Computed values

Task: estimate the r2SCAN ΔSCF on r2SCAN+rVV10 geometries result for a Cl atom (bonded to Nb, and to 2 Rh of the surface; one of 2 alike) of intact adsorbed NbCl5 on bare Rh(111) slab (coverage 1.01 × 10¹⁴ cm⁻²) (remark: not checked against measurements; at best metastable, as a reacted form is lower).
Answer: ΔEB(Cl 2p3/2) + Φ(adsorbate-free surface), relative to the average over 5 Cl bonded to Nb in gaseous NbCl₅ -2.09 eV, initial-state part of the Cl 2p3/2 shift (relative to Cl bonded to Nb in gaseous NbCl5, a mean over 5 such atoms, after adding the adsorbate-free surface's work function) 0.54 eV and final-state (screening) part of the Cl 2p3/2 shift (relative to Cl bonded to Nb in gaseous NbCl5, a mean over 5 such atoms, after adding the adsorbate-free surface's work function) -2.63 eV